Calculated properties

Q: What does LAK ΔSCF on r2SCAN geometries give for a metal with a share of the trapped electrons at interstitial H (charge -1; with two electrons trapped on metals) in a-InGaZnO4 (low density, 5.24 g/cc) (remark: not checked against measurements; a learned potential made the glass; without the cell's charged background, about 0.2 eV higher per unit of positive charge; most sites include a lasting rearrangement of the glass; most sites are probably less stable than at charge +1)?
A: The mean Ga 2p core-level binding-energy shift over 10 Ga sites (relative to the Ga mean in the defect-free film) is -0.37 eV, the minimum Ga 2p core-level binding-energy shift over 10 Ga sites (relative to the Ga mean in the defect-free film) is -0.77 eV and the E_b(Ga 2p, highest of 10 Ga sites) − E_b(Ga 2p, defect-free film mean) is -0.14 eV.